{"compound": "uncovered (111) face of iridium", "system": "surface Ir atom (bonded to 9 Ir, and to C and Al of the adsorbate; 0.2 Å above the adsorbate-free surface's top heavy atom) beside intact adsorbed AlMe2(OiPr), adsorbed at a surface density of 0.98 × 10¹⁴ per cm²", "method": "RPBE ΔSCF on r²SCAN+rVV10 geometries", "remark": "its lab check passed, but had no case like this; partly dissociated, with a bond stretched by over 18%", "core-level Ir 4f7/2 binding energy (from the Fermi level, calibrated to one measured line) [eV]": 60.54, "core-level Ir 4f7/2 binding-energy shift (relative to the substrate's own line) [eV]": -0.27}
{"compound": "SF6 adsorbed on bare RuAl(110)", "system": "coverage 1.00 per nm², intact", "method": "r²SCAN+rVV10", "remark": "at best metastable, as a reacted form is lower in r2SCAN+rVV10", "deformation energy of the surface [eV]": 0.00, "deformation energy of the adsorbate [eV]": 0.00, "interaction energy of the deformed adsorbate and surface [eV]": -0.28, "nonlocal dispersion term of the adsorption energy [eV]": -0.22}
{"compound": "amorphous indium gallium oxide with an atomic In:Ga ratio of 3:1", "system": "O atom (bonded to 3 In and 1 Ga; 2.71 Å from the defect) at an O vacancy holding two H (charge 0; as two H on metals; the missing O was bonded to 3 In; nearest metals In at 1.9 Å, In at 2.1 Å, In at 2.1 Å, In at 3.7 Å and In at 3.7 Å)", "method": "r2SCAN meta-GGA", "remark": "such values missed their lab check; a learned potential made the glass", "quadrupole coupling C_Q of ¹⁷O [MHz]": 2.56, "field-gradient asymmetry η": 0.81}
{"compound": "RhSi", "space_group": "P213", "system": "free-standing 0.45 nm diameter [111] nanowire, 10 atoms per repeat, as Rh5Si5", "method": "r2SCAN meta-GGA", "remark": "this method missed its lab check on elements' work functions; partly reconstructed from the ideal cut", "work function [eV]": 4.46}
{"compound": "[Hf(C₃H₂O₄)₂(H₂O)₃](aq)", "system": "distorted pentagonal bipyramidal, singlet, ligand bound by 4 carboxyl O; ligand, in any protonation state: malonate", "method": "B3LYP-D4/C-PCM with no outer waters", "highest harmonic wavenumber [cm-1]": 3823}
{"compound": "cubic GaP", "system": "Al–vacancy pair moving on the Ga sublattice, path: the lowest for long-range travel, charge -3", "method": "r2SCAN meta-GGA", "remark": "not checked against measurements", "migration barrier [eV]": 2.08}
{"compound": "two-atom system of uncharged Ga and Hg in free space", "system": "lowest electronic state found, positive when Hg carries the partial positive charge", "method": "scalar-relativistic r²SCAN", "dipole moment (0.35 Å apart) [D]": 0.29, "dipole moment (0.4 Å apart) [D]": -2.37, "dipole moment (0.45 Å apart) [D]": -4.05, "dipole moment (0.5 Å apart) [D]": -4.71, "dipole moment (0.6 Å apart) [D]": -3.43, "dipole moment (0.7 Å apart) [D]": -2.58}
{"compound": "Ni₈Bi₈SI", "space_group": "P4, #75", "system": "cell and coordinates from the r²SCAN meta-GGA", "method": "DFT (PBEsol)", "product ρλ of resistivity and mean free path (constant mean free path, along a) [×10⁻¹⁶ Ω m²]": 67.2, "product ρλ of resistivity and mean free path (constant mean free path, along c) [×10⁻¹⁶ Ω m²]": 13.0, "product ρλ of resistivity and mean free path (constant mean free path, from the conductivity's mean over directions) [×10⁻¹⁶ Ω m²]": 28.1}